We ran DFT (PBEsol) on a neutral Sc vacancy in ScTaC2 (R-3m) (28-atom cell) and found that its average outward displacement of the defect's nearest neighbors is 0.053 Å and its maximum host-atom displacement is 0.058 Å. When a neutral Zn vacancy defect (Vac_{Zn}) in ZnS (zinc monosulfide) (I-4m2) (32-atom simulation cell, -1.2% equibiaxial strain parallel to (001)) is calculated with DFT (PBE), the average outward displacement of the defect's nearest neighbors is -0.050 Å and the maximum host-atom displacement is 0.079 Å. We ran DFT (PBE) on neutral antisite Sc on the La sublattice (Sc_{La}) in Al2ScLaO6 (Imm2) (supercell size: 40 atoms) and found that its average outward displacement of the defect's nearest neighbors is -0.214 Å and its maximum host-atom displacement is 0.373 Å. When a neutral N vacancy defect (Vac_{N}) (next to 6 Nb) in WNb2CN2 (P3m1) (supercell size: 24 atoms) is calculated with DFT (PBEsol), the average outward displacement of the defect's nearest neighbors is 0.016 Å and the maximum host-atom displacement is 0.017 Å. When neutral antisite Ga on the N sublattice (Ga_{N}) in wurtzite gallium mononitride (36-atom simulation cell, +0.75% equibiaxial strain parallel to (0001)) is calculated with DFT (PBE), the average outward displacement of the defect's nearest neighbors is 0.291 Å and the maximum host-atom displacement is 0.315 Å. We ran DFT (PBEsol) on neutral antisite P on the Ga sublattice (P_{Ga}) (next to 4 As) in ordered GaP0.25As0.75 (Amm2) (48-atom simulation cell, -1.5% equibiaxial strain parallel to (001)) and found that its average outward displacement of the defect's nearest neighbors is -0.016 Å and its maximum host-atom displacement is 0.042 Å. When a neutral Ta vacancy defect (Vac_{Ta}) (next to 3 S and 3 Se) in ordered TaMoS0.5Se3.5 (P3m1) (supercell size: 36 atoms) is calculated with r2SCAN+D3(BJ), the average outward displacement of the defect's nearest neighbors is 0.555 Å and the maximum host-atom displacement is 1.634 Å. We ran r2SCAN meta-GGA on a neutral S vacancy defect (Vac_{S}) in lautite (CuAsS) (supercell size: 24 atoms) and found that its average outward displacement of the defect's nearest neighbors is 0.258 Å and its maximum host-atom displacement is 0.487 Å. We ran r2SCAN meta-GGA on a neutral N vacancy defect (Vac_{N}) (site 2 of 2) in beta-trisilicon tetranitride (supercell size: 42 atoms) and found that its average outward displacement of the defect's nearest neighbors is -0.078 Å and its maximum host-atom displacement is 0.078 Å. We ran DFT (PBE) on a neutral Ta vacancy in Ti2NbTaSi4 (Pmmm) (32-atom cell) and found that its average outward displacement of the defect's nearest neighbors is -0.119 Å and its maximum host-atom displacement is 0.280 Å. We ran r2SCAN meta-GGA on a neutral Si vacancy defect (Vac_{Si}) (8-fold site) in C49 titanium disilicide (supercell size: 30 atoms) and found that its average outward displacement of the defect's nearest neighbors is -0.016 Å and its maximum host-atom displacement is 0.086 Å. We ran DFT (PBEsol) on a neutral Al-on-In antisite (site 2 of 2) in In2AlGaS6 (R3) (30-atom cell) and found that its average outward displacement of the defect's nearest neighbors is -0.131 Å and its maximum host-atom displacement is 0.164 Å. We ran r2SCAN meta-GGA on neutral antisite Cu on the P sublattice (Cu_{P}) in CuSrP (P63/mmc) (supercell size: 24 atoms) and found that its average outward displacement of the defect's nearest neighbors is 0.135 Å and its maximum host-atom displacement is 0.135 Å. When neutral antisite Cs on the Rb sublattice (Cs_{Rb}) in RbCs2I3 (I4/mmm) (supercell size: 30 atoms) is calculated with DFT (PBEsol), the average outward displacement of the defect's nearest neighbors is 0.086 Å and the maximum host-atom displacement is 0.098 Å. When a neutral Cu vacancy defect (Vac_{Cu}) in Al4CuIr (R-3m) (supercell size: 24 atoms) is calculated with r2SCAN meta-GGA, the average outward displacement of the defect's nearest neighbors is 0.032 Å and the maximum host-atom displacement is 0.050 Å. When neutral antisite In on the Ga sublattice (In_{Ga}) (site 2 of 4) in AlGa4InP6 (P3m1) (supercell size: 36 atoms) is calculated with DFT (PBE), the average outward displacement of the defect's nearest neighbors is 0.139 Å and the maximum host-atom displacement is 0.143 Å. When a neutral N vacancy defect (Vac_{N}) in NbTiN2 (P-6m2) (supercell size: 36 atoms) is calculated with DFT (PBE), the average outward displacement of the defect's nearest neighbors is 0.025 Å and the maximum host-atom displacement is 0.071 Å. We ran DFT-LDA on a neutral Al-on-Ag antisite in AgAl (P-6m2) (36-atom cell) and found that its average outward displacement of the defect's nearest neighbors is 0.000 Å and its maximum host-atom displacement is 0.022 Å. When neutral antisite Sb on the Ge sublattice (Sb_{Ge}) in GeBi2Sb2Te7 (P3m1) (supercell size: 48 atoms) is calculated with rVV10, the average outward displacement of the defect's nearest neighbors is 0.066 Å and the maximum host-atom displacement is 0.110 Å. We ran r2SCAN meta-GGA on a neutral Ta vacancy (4-fold site) in Ta8C5 (R-3m) (26-atom cell) and found that its average outward displacement of the defect's nearest neighbors is -0.001 Å and its maximum host-atom displacement is 0.094 Å. When a neutral Co vacancy in TiCoNi2Si2 (Pmc21) (24-atom cell) is calculated with DFT-LDA, the average outward displacement of the defect's nearest neighbors is -0.002 Å and the maximum host-atom displacement is 0.107 Å. When neutral antisite Mo on the Ta sublattice (Mo_{Ta}) in MoW6Ta (P2/m) (supercell size: 32 atoms) is calculated with DFT (PBEsol), the average outward displacement of the defect's nearest neighbors is -0.018 Å and the maximum host-atom displacement is 0.023 Å. We ran DFT (PBE) on a neutral Ni vacancy defect (Vac_{Ni}) (site 4 of 5) in Ni5Pt3Si8 (Pm) (supercell size: 32 atoms) and found that its average outward displacement of the defect's nearest neighbors is -0.063 Å and its maximum host-atom displacement is 0.251 Å. We ran PBE+D3(BJ) on a neutral Mo vacancy defect (Vac_{Mo}) (next to 2 S and 4 Se) in MoSSe (Cm) (supercell size: 24 atoms) and found that its average outward displacement of the defect's nearest neighbors is -0.008 Å and its maximum host-atom displacement is 0.518 Å.